Task: estimate the DFT (r2SCAN) result for a Ga atom (bonded to 4 O; to 5 O without the defect; 3.64 Å from the defect) at an O vacancy (charge +2; the missing O was bonded to 4 In; nearest metals In at 2.1 Å, In at 2.2 Å, In at 2.4 Å, In at 2.7 Å and In at 3.2 Å) in amorphous indium gallium oxide with an atomic In:Ga ratio of 2:1 (remark: not checked against measurements; a learned potential made the glass; without the cell's charged background, about 0.2 eV higher per unit of positive charge; with the core hole its sign may differ).
Answer: initial-state Ga 1s binding-energy shift (relative to its element's mean in the defect-free film) 0.31 eV and initial-state Ga 1s binding-energy shift (relative to the same atom without the defect) 0.32 eV

Q: What does DFT (r2SCAN) give for a Ga atom (bonded to 4 O; 3.43 Å from the defect) at an O vacancy (charge 0; the missing O was bonded to 3 Ga; nearest metals Ga at 1.4 Å, Ga at 1.5 Å, Ga at 2.8 Å, Ga at 3.4 Å and Ga at 3.6 Å) in amorphous gallium zinc oxide with an atomic Ga:Zn ratio of 2:1 (remark: not checked against measurements; a learned potential made the glass; includes a lasting rearrangement of the glass; with the core hole its sign may differ)?
A: The initial-state Ga 1s binding-energy shift (relative to its element's mean in the defect-free film) is 0.08 eV and the initial-state Ga 1s binding-energy shift (relative to the same atom without the defect) is -0.29 eV.

Q: What does DFT (r2SCAN) give for a Ga atom (bonded to 4 O; 3.27 Å from the defect) at an O vacancy holding one H (charge +1; as H on metal; the missing O was bonded to 1 Ga and 3 Zn; nearest metals Zn at 1.6 Å, Ga at 2.3 Å, Zn at 2.5 Å, Ga at 3.0 Å and Zn at 3.2 Å) in amorphous indium gallium zinc oxide with an atomic ratio of In:Ga:Zn = 1:3:6 (remark: not checked against measurements; a learned potential made the glass; without the cell's charged background, about 0.2 eV higher per unit of positive charge; with the core hole its sign may differ)?
A: The initial-state Ga 1s binding-energy shift (relative to its element's mean in the defect-free film) is -0.01 eV and the initial-state Ga 1s binding-energy shift (relative to the same atom without the defect) is -0.06 eV.

Q: What does DFT (r2SCAN) give for a Ga atom (bonded to 5 O; to 6 O without the defect; 3.88 Å from the defect) at an O vacancy (charge +2; the missing O was bonded to 2 In and 1 Ga; nearest metals In at 1.6 Å, Ga at 2.6 Å, In at 2.6 Å, Ga at 3.1 Å and Ga at 3.6 Å) in amorphous indium gallium oxide with an atomic In:Ga ratio of 1:2 (remark: not checked against measurements; a learned potential made the glass; includes a lasting rearrangement of the glass; without the cell's charged background, about 0.2 eV higher per unit of positive charge; with the core hole its sign may differ)?
A: The initial-state Ga 1s binding-energy shift (relative to its element's mean in the defect-free film) is -0.30 eV and the initial-state Ga 1s binding-energy shift (relative to the same atom without the defect) is -0.03 eV.

Task: estimate the DFT (r2SCAN) result for a Ga atom (with a share of the trapped electrons; neighbours O at 1.85, 1.90 and 1.92 Å; nearest metal Zn at 2.57 Å; 1.43 Å from the defect) at an O vacancy (charge 0; the missing O was bonded to 1 Ga and 3 Zn; nearest metals Ga at 1.4 Å, Zn at 1.7 Å, Zn at 1.7 Å, Zn at 2.3 Å and Zn at 3.3 Å) in amorphous indium gallium zinc oxide with an atomic ratio of In:Ga:Zn = 1:1:2 (remark: not checked against measurements; a learned potential made the glass; with the core hole its sign may differ).
Answer: initial-state Ga 1s binding-energy shift (relative to its element's mean in the defect-free film) 0.21 eV and initial-state Ga 1s binding-energy shift (relative to the same atom without the defect) 0.37 eV

Task: estimate the DFT (r2SCAN) result for a Ga atom (bonded to 5 O; 3.08 Å from the defect) at interstitial H (charge -1; as H on metal; nearest metals Zn at 1.7 Å, Ga at 1.7 Å, Zn at 2.8 Å, Ga at 3.1 Å and Ga at 3.1 Å) in amorphous gallium zinc oxide with an atomic Ga:Zn ratio of 5:1 (remark: not checked against measurements; a learned potential made the glass; usually not the lowest form at this charge; without the cell's charged background, about 0.2 eV higher per unit of positive charge; with the core hole its sign may differ).
Answer: initial-state Ga 1s binding-energy shift (relative to its element's mean in the defect-free film) 0.02 eV and initial-state Ga 1s binding-energy shift (relative to the same atom without the defect) -0.06 eV

Q: What does DFT (r2SCAN) give for a Ga atom (bonded to 5 O; 3.39 Å from the defect) at two interstitial H from a split H2 (charge 0; as one H on metal and a hydroxyl; the metals nearest to either H are Zn at 1.7 Å, In at 2.1 Å, Zn at 2.5 Å, Zn at 2.5 Å and In at 2.7 Å) in a-InGaZnO₄ (cooling rate 270 K/ps) (remark: not checked against measurements; a learned potential made the glass; with the core hole its sign may differ)?
A: The initial-state Ga 1s binding-energy shift (relative to its element's mean in the defect-free film) is 0.01 eV and the initial-state Ga 1s binding-energy shift (relative to the same atom without the defect) is -0.05 eV.

Q: What does DFT (r2SCAN) give for a Ga atom (neighbours O at 1.85, 1.87, 1.88 and 2.24 Å; H at 1.71 Å; nearest metal In at 3.02 Å; 1.71 Å from the defect) at an O vacancy holding two H (charge 0; as two H on metals; the missing O was bonded to 1 In and 2 Ga; nearest metals Ga at 2.1 Å, In at 2.1 Å, Ga at 2.4 Å, Ga at 3.2 Å and In at 3.7 Å) in amorphous indium gallium zinc oxide with an atomic ratio of In:Ga:Zn = 3:2:1 (remark: not checked against measurements; a learned potential made the glass; with the core hole its sign may differ)?
A: The initial-state Ga 1s binding-energy shift (relative to its element's mean in the defect-free film) is 0.16 eV and the initial-state Ga 1s binding-energy shift (relative to the same atom without the defect) is 0.18 eV.

Q: What does DFT (r2SCAN) give for a Ga atom (bonded to 4 O; 3.95 Å from the defect) at an O vacancy (charge 0; the missing O was bonded to 2 Ga; nearest metals Ga at 1.4 Å, Ga at 1.6 Å, Ga at 2.7 Å, Ga at 3.6 Å and Ga at 3.6 Å) in amorphous Ga₂O₃ (a-Ga₂O₃) (remark: not checked against measurements; a learned potential made the glass; with the core hole its sign may differ)?
A: The initial-state Ga 1s binding-energy shift (relative to its element's mean in the defect-free film) is 0.02 eV and the initial-state Ga 1s binding-energy shift (relative to the same atom without the defect) is -0.04 eV.

Q: What does DFT (r2SCAN) give for a Ga atom (bonded to 4 O; 2.61 Å from the defect) at interstitial H (charge -1; as a hydroxyl; nearest metals Zn at 2.4 Å, Ga at 2.6 Å, Zn at 2.6 Å, Ga at 2.6 Å and Zn at 3.0 Å) in amorphous gallium zinc oxide with an atomic Ga:Zn ratio of 1:2 (remark: not checked against measurements; a learned potential made the glass; metals trap two of the electrons, and in HSE06 such forms are almost never as stable as charge +1; without the cell's charged background, about 0.2 eV higher per unit of positive charge; with the core hole its sign may differ)?
A: The initial-state Ga 1s binding-energy shift (relative to its element's mean in the defect-free film) is -0.12 eV and the initial-state Ga 1s binding-energy shift (relative to the same atom without the defect) is 0.08 eV.

Task: estimate the DFT (r2SCAN) result for a Ga atom (bonded to 4 O; 3.76 Å from the defect) at an O vacancy holding one H (charge +1; as H on metal; the missing O was bonded to 2 Ga and 1 Zn; nearest metals Ga at 1.7 Å, Ga at 2.2 Å, Zn at 2.7 Å, Ga at 2.9 Å and Ga at 3.5 Å) in amorphous indium gallium zinc oxide with an atomic ratio of In:Ga:Zn = 1:4:1 (remark: not checked against measurements; a learned potential made the glass; without the cell's charged background, about 0.2 eV higher per unit of positive charge; with the core hole its sign may differ).
Answer: initial-state Ga 1s binding-energy shift (relative to its element's mean in the defect-free film) 0.20 eV and initial-state Ga 1s binding-energy shift (relative to the same atom without the defect) 0.03 eV

Q: What does DFT (r2SCAN) give for a Ga atom (bonded to 4 O; 3.27 Å from the defect) at an O vacancy holding two H (charge 0; as two H on metals; the missing O was bonded to 1 In and 2 Ga; nearest metals In at 1.9 Å, Ga at 2.0 Å, Ga at 2.5 Å, Ga at 3.2 Å and Ga at 3.6 Å) in amorphous indium gallium zinc oxide with an atomic ratio of In:Ga:Zn = 2:3:1 (remark: not checked against measurements; a learned potential made the glass; includes a lasting rearrangement of the glass; with the core hole its sign may differ)?
A: The initial-state Ga 1s binding-energy shift (relative to its element's mean in the defect-free film) is -0.36 eV and the initial-state Ga 1s binding-energy shift (relative to the same atom without the defect) is 0.03 eV.